Simulation summary

ZnNa2Br4 (Cmmm, No. 65); WC; theoretical direct band gap 3.193 eV
TiNbMo5 (Fmm2); MACE-MPA-0 (machine-learned potential); bulk modulus 242 GPa
TaSr6O8 (Fm-3m, No. 225); SevenNet-l3i5 (machine-learned potential) (remark: without LO-TO splitting); highest optical phonon frequency at Γ 521 cm^-1
Al2Ga3AsNP3 (C2221, No. 20), (001)-plane biaxial strain: +0.5%; DFT-PBEsol; mean atomic volume 18.4 A^3/atom
In2AgAu2Pt (R3m, No. 160); HSEsol; theoretical band gap 0.00 eV
Rb2TeCl4Br2 (I4/mmm, No. 139); DFT-PBEsol; effective mass of electrons 0.47 m_e
LaAuSbBi (Pmm2, No. 25); DFT-r2SCAN; maximum distance from Bi to its first-shell neighbors 3.499 Å
M-carbon (C) (C2/m, No. 12); DFT-r2SCAN (remark: without LO-TO splitting); highest optical phonon frequency at Γ 1409 cm^-1 [measured: C (diamond, Fd-3m): highest zone-centre phonon 1332 cm⁻¹ (single crystal, Raman)]
La4GeSi3 (Pmm2, No. 25); MGGAC; theoretical band gap 0.00 eV
Wadsley–Roth WNb12O33, (100)-plane biaxial strain: -0.5%; RS-DDH; theoretical band gap 3.77 eV
InTi4NiSe8 (F-43m), on the lattice of InCr4NiSe8; DFT-PBEsol; magnetic moment per atom 0.12 μB/atom
Si2CGe (Pmc21, No. 26), (100)-plane biaxial strain: -1%; PBEsol+SOC; electronic density of states near the Fermi level (within about 0.2 eV) 0.068 states/eV per atom